Computed values

## one added water molecule (whole or as two hydroxyls) in amorphous In-Zn oxide (In:Zn = 1:1), mean over sites beside voids, Fermi level at the conduction band minimum, against water vapour
HISS results
remark: a learned potential made the glass; not checked against measurements, and a related check on crystals missed; without dispersion
formation energy (charge 0, as two hydroxyls): -1.10 eV
formation energy (charge 0, as a whole molecule): -0.35 eV

## reaction 3/2 NiAl(s) + Ni(CH2CHCH2)2(g) → 1/2 Ni5Al3(s) + 7/2 C(s) + 5/2 CH4(g)
r2SCAN+rVV10//rev-vdW-DF2 results
remark: this method missed its lab check, putting depositions too far uphill
ZPE-uncorrected reaction energy (electronic energies only): -4.21 eV
reaction free energy at 200 °C with each gas at 1 bar: -4.95 eV
reaction free energy at 300 °C with each gas at 1 bar: -5.09 eV
reaction free energy at 400 °C with each gas at 1 bar: -5.23 eV

## gaseous Ir(O2CH)2, name: bis(formato)iridium
ωB97M-V//ωB97X-D3(BJ) results
remark: a ground state's spin is unsure
Ir 5d AO contribution to the excess-electron MO (optimized anion): 93 %
O 2p AO contribution to the excess-electron MO (optimized anion): 5 %
RMS radius of the excess-electron orbital in the relaxed anion: 1.2 Å

## gaseous PtCl(CO)2, name: dicarbonylchloroplatinum
ωB97M-V//ωB97X-D3(BJ) results
Pt 5d AO contribution to the excess-electron MO (optimized anion): 40 %
Cl 3p AO contribution to the excess-electron MO (optimized anion): 27 %
C 2s AO contribution to the excess-electron MO (optimized anion): 11 %
C 2p AO contribution to the excess-electron MO (optimized anion): 10 %
O 2p AO contribution to the excess-electron MO (optimized anion): 8 %
RMS radius of the excess-electron orbital in the relaxed anion: 1.9 Å

## bare (100)-oriented silicon surface with asymmetric dimers in a primitive (2×2) pattern, Si atom (in Cl5Si2; bonded to 3 Cl and Si) of reacted Si2Cl6 (split into Cl5Si2 (on Si) and Cl (on Si)), coverage 0.85 × 10¹⁴ cm⁻²
PBEsol ΔSCF on r2SCAN+rVV10 geometries results
remark: its lab check passed, but had no case like this; other products may be lower
Si 2p3/2 core-electron binding energy (CEBE) from the adsorbate-free substrate's vacuum level on a scale anchored to one measured line: 107.66 eV
silicon 2p3/2 core-electron binding energy shift (ΔCEBE) from the same level in the substrate: 3.32 eV

## an adlayer of CHC on Co/Si-terminated CoSi2(110), 1.21 nm² cell
r2SCAN+rVV10//rev-vdW-DF2 results
remark: not checked against measurements; the surface itself rearranges; at best metastable in rev-vdW-DF2
mean energy of formation per adsorbate from CH₄(g) and H₂(g) at 9.9 per nm²: 4.00 eV

## fragmentation of an isolated Si₃H₈ molecule into Si₂H₅⁻ and SiH₃ upon electron attachment
r2SCAN-D4//ωB97X-D3(BJ) results
remark: not checked against measurements
thermochemical threshold Eth(0 K): 1.25 eV

## reaction Ru(Me-amd)2(CO)2(g) + SiH3CH3(g) → RuSi(s) + 2 CH3NCCH2(g) + 2 HCN(g) + 2 CO(g) + 4 H2(g) + CH4(g), Me-amd: N,N'-dimethylacetamidinate
rev-vdW-DF2 results
remark: this method missed its lab check, putting depositions too far uphill
ZPE-uncorrected reaction energy (electronic energies only): 7.36 eV
reaction free energy at 200 °C with each gas at 1 bar: 0.29 eV
reaction free energy at 300 °C with each gas at 1 bar: -0.96 eV
reaction free energy at 400 °C with each gas at 1 bar: -2.21 eV

## the reactant complex of the gas-phase abstraction Nb((CH3)3CN)(N(CH3)2)3 + H → Nb(CH3C(CH2)(CH3)N)(N(CH3)2)3 + H2, doublet
PBE0-D3(BJ)//ωB97X-D3(BJ) results
remark: not checked against measurements
H(298 K) − ΣH(free reactants, 298 K): -36.7 kJ/mol

## MgCl2(10-14), top Mg atom (originally bonded to 5 Cl) carrying 1 NMe3, 1.56 nm² cell
r2SCAN+rVV10 results
Bader net atomic charge (NAC) of Mg: 1.74 e
total Bader charge of the ligands: 0.01 e
outward displacement of the Mg atom: 0.48 Å
shortest bond length between the Mg atom and the surface: 2.45 Å
number of bonds anchoring the magnesium atom to the surface that remain: 5

## Ta (tantalum metal) (Im3̄m, cubic), Ag replacing Ta at the peak of the γ-surface path for a 1/2[11̄1] displacement on (110)
RPBE on r2SCAN geometries results
remark: not checked against measurements
segregation energy at the site closest to the fault plane (negative = bound): 0.021 eV

## uncovered GaN (101̄0) crystal face, etch step (*N)2(*NCl)GaCl → the surface without it + GaCl(g) (GaCl leaving; once the site has reacted with 1 Cl2), supercell cross-section 0.99 nm²
r2SCAN+rVV10 results
remark: it's only for a move to another site; the saddle may be that of another motion; charges from the smooth valence density
Bader effective charge of the reacting Ga atom at the reaction's saddle point: 1.56 e

## amorphous Si₃N₄ with 4.3×10¹⁴ cm⁻² NH₂ and 4.3×10¹⁴ cm⁻² NH, reaction Mo(PhEt)2 → Mo(PhEt)* + PhEt (Mo(PhEt)2 = bis(ethylbenzene)molybdenum) at a full inhibitor layer of acetylacetone (enol) (bound by Hacac + NH2* → C5H7O2* + NH3; 3.4 per nm²), simulation cell cross-section 1.16 nm²
r2SCAN+rVV10 results
remark: not checked against measurements; from a constrained structure, not a true saddle; its edge-sharing tetrahedra may be unusually reactive; one patch of a glass that a learned potential made; the slab has a lower form
ΔETS (vs. separated reactants): 7.19 eV
activation barrier from the adsorbed state: 8.04 eV
change in transition-state energy due to the inhibitor (inhibited − uninhibited, most favorable site on each): 6.39 eV

## amorphous HfO₂ with 6.7 OH per 100 Å² of surface, reaction O-H* + MoO2Cl2 → O-MoO2Cl* + HCl at a full inhibitor layer of (dimethylamino)trimethylsilane (bound by SiMe3(NMe2) + H* → SiC3H9* + C2H7N; 2.5 per nm²), 1.19 nm² slab cell, gas phase at 10 Pa
transition-state theory on rev-vdW-DF2//r2SCAN+rVV10 results
remark: not checked against measurements; an unconfirmed saddle; one patch of a glass that a learned potential made; with estimated vibrations
log10 of net reaction events per site per second at 250 °C, disregarding competing reactions: -0.8
log10 of net reaction events per site per second at 400 °C, disregarding competing reactions: -0.8
log10 of net reaction events per site per second at 550 °C, disregarding competing reactions: -0.7

## tetragonal (P42/nmc) HfO2 with Al on 6.25% of the cation sites, Y on 6.25% of the cation sites and compensating vacancies on 3.12% of the O sites, stress-free, one quasi-random Hf28Al2Y2O62 cell
DFT-PBEsol results
remark: the same calculation in r2SCAN+rVV10 missed its lab check; the tetragonal cell is distorted, and is tetragonal only on average
average low-frequency dielectric constant at constant strain: 27.7
minimum principal value of the static relative permittivity tensor at fixed strain: 23.8
intermediate principal static κ at fixed strain: 25.9
largest principal static relative permittivity ε^S: 33.3

## elementary step *CH₃O → *HCHO + *H on tetragonal-phase MoSi₂(110) with mixed Mo/Si termination
rev-vdW-DF2 results
remark: this method missed its lab check
barrier height from the adsorbed reactant to the transition state: 1.03 eV